Crystal	Case	Theory	Remark	Segregation energy from the film's middle (negative if favorable) [eV per Zr]
M-phase (P21/c) HfO₂ (1̄11) film with 6 layers of metal ions and vacuum on both sides	bare, doped with 1 Zr for Hf per 44 Å² cell, dopants in the second cation layer	r2SCAN on r2SCAN+rVV10 geometries	the same calculation in r2SCAN+rVV10 missed its lab check	-0.001